DFT results

| compound | symmetry | method | result |
|---|---|---|---|
| BaHgSn | P63/mmc | PBEsol | total magnetic moment per atom 0.0 μB per atom |
| GeNa<sub>2</sub>O<sub>4</sub>Zn | Pc | r2SCAN | electronic contribution to the dielectric constant 2.88 |